First-principles data

## triclinic Mg2B2O5
r²SCAN+rVV10 results
density: 2.95 g/cm^3
energy relative to the most stable decomposition products: -16 meV/atom
cohesive energy Ec: 6.28 eV per atom
experimental value: density = 2.92 g/cm³ (triclinic)